Computed values

gaseous iodoethane (EtI), I atom (bonded to C), isolated molecular species / r²SCAN+rVV10 / length of the I–C bond: 2.17 Å
clean Ru(0001), I atom (bonded to C, and to 3 Ru of the surface) of intact adsorbed EtI, areal coverage of 0.99 per square nanometer / r²SCAN+rVV10 (remark: at best metastable, as a reacted form is lower) / length of the I–C bond: 2.26 Å / min. I-Ru bond length (to surface): 2.68 Å / longest I–Ru(surf) bond length: 3.24 Å / height relative to the topmost heavy atom of the surface before adsorption: 2.3 Å
OH-terminated amorphous SiO2 (4.1 OH nm⁻²), I atom (in a molecule with no bond to the surface; bonded to C; accepting 2 H bonds from O) of intact adsorbed EtI, areal coverage of 0.69 per square nanometer / r²SCAN+rVV10 (remark: one small patch, and a learned potential made the glass; the surface is metastable, as it has a lower form) / length of the I–C bond: 2.19 Å / smallest hydrogen–acceptor separation in hydrogen bonds donated to this atom by oxygen: 2.70 Å / height relative to the topmost heavy atom of the surface before adsorption: 0.0 Å
pristine TiN (100) facet, I atom (bonded to C, and to Ti of the surface) of intact adsorbed EtI, areal coverage of 0.86 per square nanometer / r²SCAN+rVV10 / length of the I–C bond: 2.18 Å / bond length between adsorbate I and surface Ti: 3.07 Å / height relative to the topmost heavy atom of the surface before adsorption: 3.0 Å